Calculated properties

amorphous SiO₂ surface at a coverage of 4.1 OH per nm², C atom (in a molecule with no bond to the surface; bonded to 2 H and 2 C; C-C 1.52 Å) of intact adsorbed butanal, coverage 0.69 per nm²; r2SCAN ΔSCF on r2SCAN+rVV10 geometries (remark: not checked against measurements; one small patch, and a learned potential made the glass; the surface is metastable, as it has a lower form; at best metastable, as a reacted form is lower); core-level C 1s binding-energy shift (relative to C bonded to 2 H and 2 C in gaseous butanal, 1.52 and 1.52 Å from its heavy neighbours): -0.42 eV; initial-state part of the C 1s shift (relative to C bonded to 2 H and 2 C in gaseous butanal, 1.52 and 1.52 Å from its heavy neighbours): 0.41 eV; final-state (screening) part of the C 1s shift (relative to C bonded to 2 H and 2 C in gaseous butanal, 1.52 and 1.52 Å from its heavy neighbours): -0.83 eV